[TASK] Ga vacancy with added H near the interface of Al₂O₃ on As-terminated In₀.₅Ga₀.₅As(001), 5.4 Å deep in In₀.₅Ga₀.₅As, interface 1, top As-terminated In₀.₅Ga₀.₅As(001)/Al₂O₃ interface (remark: one site in one model; a metastable level in HSE06; includes a wider rearrangement of the stack; the same calculation in HSE06 missed its lab check): transition level above valence band of In0.5Ga0.5As (+1/0) = 0.00 eV, transition level above valence band of In0.5Ga0.5As (0/-1) = 0.00 eV